Calculated properties

Q: What does MACE-MPA-0 (machine-learned potential) give for a substitutional vanadium impurity at the W site (site 2 of 3) in TiW₃Al₂C₂ (P3m1, trigonal) (1 of 12 replaced)?
A: The substitution energy is -1.17 eV.

Task: estimate the SevenNet-l3i5 (machine-learned potential) result for a substitutional Si impurity at the Al site (SiAl) (site 1 of 2) in InB₂AlP₄ (Amm2, orthorhombic) (1 of 4 replaced) (remark: doubtful: it relaxed to a cell whose proportions differ from the given one's by over 8%).
Answer: substitution energy 0.73 eV

Task: estimate the DFT-LDA result for a substitutional Bi impurity at the Hf site (BiHf) in hafnium(IV) silicate (F4̄3m, cubic) (1 of 4 replaced) (remark: doubtful: it includes the strain energy of another functional's geometry).
Answer: substitution energy 8.53 eV

Q: What does PBE+D3(BJ) give for a substitutional Se impurity at the Br site (SeBr) in LiH₂OBr (Cmcm, orthorhombic) (1 of 8 replaced) (remark: doubtful: it includes the strain energy of another functional's geometry)?
A: The substitution energy is 2.97 eV.

Q: What does PBE+D3(BJ) give for a substitutional N impurity at the S site (NS) (site 2 of 3) in WMoS₃Te (P3m1, trigonal) (ε_biaxial = +3%, strain plane (0001) in the ordered-cell basis, doping level 1/12) (remark: doubtful)?
A: The substitution energy is 1.93 eV.

Task: estimate the GGA-PBEsol result for Au substituting for Zn in Ba2ZnSb2 (C2/c) (1 in 6).
Answer: substitution energy 0.22 eV

Task: estimate the GGA-PBE result for As substituting for Ge in GeSi4 (C2/m) (1 in 6).
Answer: substitution energy 0.53 eV

Q: What does GGA-PBEsol give for a substitutional Ge impurity at the Sb site (GeSb) in InAlAsSb (P3m1, trigonal) (1 of 9 replaced) (remark: doubtful: it includes the strain energy of another functional's geometry)?
A: The substitution energy is 0.15 eV.

Task: estimate the DFT-LDA result for Bi substituting for Te in 1T-ZrTe2 (P-3m1) (1 in 18) (remark: doubtful: it includes the strain energy of another functional's geometry).
Answer: substitution energy 1.28 eV

Task: estimate the vdW-DF-cx result for a substitutional Ta impurity at the W site (TaW) in WMoSe₄ (P6̄m2, hexagonal) (1 of 4 replaced) (remark: doubtful: it includes the strain energy of another functional's geometry).
Answer: substitution energy -0.75 eV

Task: estimate the r²SCAN result for a substitutional In impurity at the Al site (InAl) in γ-titanium monoaluminide (1 of 16 replaced).
Answer: substitution energy 0.49 eV

Q: What does PET-MAD-S 1.6 (machine-learned potential) give for a substitutional Ge impurity at the Al site (GeAl) (9-fold site) in Ti₆Ir₇Al₁₆ (Fm3̄m, cubic) (1 of 16 replaced)?
A: The substitution energy is 0.30 eV.